First-principles data

monoclinic LiH3As2O7 (space group #12) was studied in DFT (r2SCAN), where its EFG tensor eigenvalue Vzz for Li equals -0.13 ×10²¹ V/m², its ηQ(Li) equals 0.59, its absolute value of the nuclear quadrupole coupling constant of lithium equals 0.125 MHz and its highest Li NQR frequency equals 0.066 MHz. Within DFT (r2SCAN), Sr13Al6Ge8O (space group C2/m) is found to have a heat of formation of -0.79 eV/atom.